Formula; Space group; Case; Functional; Remark; Workfunction [eV]
V4Pd5(001) slab; I4/mmm; t_film = 5.5 Å; r²SCAN; -; 4.4
AuAg2Sn4(001) slab; C2/m; t_film = 5.5 Å; r²SCAN; -; 4.3
YCoGe2(100) slab; Cmcm; t_film = 8.2 Å; r2SCAN+rVV10; -; 3.9
Mg6AgAl(100) slab; I4/mmm; t_film = 11.2 Å; LDA; -; 3.9
NbV6Mo2; -; (001) film, about 9 Å thick (on the ordered crystal's own axes); PBEsol; -; 3.8
FeN4(110) slab; P-1; t_film = 5.3 Å; r²SCAN; -; 5.2
VMn3Te8; -; neutral antisite vanadium on the Te sublattice (next to 3 Mn) in a sheet, 36-site supercell; HSE06; -; 5.1
La5InSe4(110) slab; I4/m; t_film = 13.7 Å; BEEF-vdW; -; 2.8
Mn2Ni4Zn3; C2/m; (001) surface, 7.4 Å film; PBEsol; -; 4.3
PtNi3(10-10) slab; R-3m; t_film = 6.8 Å; BEEF-vdW; -; 5.2
CaTaGe(101) slab; P4/nmm; t_film = 3.6 Å; AM05; -; 1.6
PdTi2Ge2; P4/mbm; (100) surface, 12.8 Å film; LDA; -; 4.0
Rh5Ni; -; (110) film, about 8 Å thick ({100} on the underlying cubic axes); optB88-vdW; -; 5.1
Ag3Al7; -; film, in (110) orientation,, thickness ≈ 12 Å, indexed as {551} in the underlying cubic cell, Sn substituted for the outermost Al; optB88-vdW; -; 4.3
TaSn2Se6; C2/m; 2D slab, 1-layer slab; LDA; -; 5.4
PtSbAs(001) slab; P213; t_film = 15.6 Å; rMS-RPBEl; -; 4.8
Nb10Ge7(10-10) slab; P-31m; t_film = 13.4 Å; HSE06; -; 4.6
Ti6N2O(10-10) slab; P-31m; t_film = 17.8 Å; PBEsol; -; 3.2
Hf2PdCu2; P4/mbm; (100) surface, 10.2 Å film; r²SCAN; -; 3.7
CaZn4Al2; I4/mmm; (101) surface, 8.2 Å film; vdW-DF3-opt2; -; 4.6
MgYAl4(100) slab; Immm; t_film = 8.9 Å; LDA; -; 4.2
NbWAl6; C2/m; (010) surface, 9.7 Å film; r²SCAN; -; 4.4
CaScSe2(10-10) slab; R-3m; t_film = 6.8 Å; r2SCAN+SOC; -; 3.7
CoSn4(100) slab; P4/nbm; t_film = 6.2 Å; HSE06; doubtful; 4.3